Calculated properties

Crystal, Symmetry, System, Functional, Lowest ω_opt(Γ) (< 0 if imaginary) [cm⁻¹]
N, P63/mmc, +3% uniaxial strain along [11-20], r²SCAN+D3(BJ), -57.18